Computed values

DFT-r2SCAN gives bromine at the sulfur position (site 2 of 3) in enargite-type Cu3SbS4 (1/16 substitution) (remark: doubtful: a label or description may not fit the structure that was computed) a mean distance between the dopant and its 4 nearest neighbours of 2.659 Å.
DFT-HSE06 gives sulfur at the selenium position (next to 3 Be and 1 Mg) in Be2 Mg1 Se3 (space group Cc) (dopant: S, 4.17%) a mean distance between the dopant and its 4 nearest neighbours of 2.244 Å.